Computed values

compound  symmetry  method  remark  depth of the n-type pinning level below EC [eV]
Ga2S3  Imm2  r2SCAN with HSE06 band edges  only lower bounds  0.18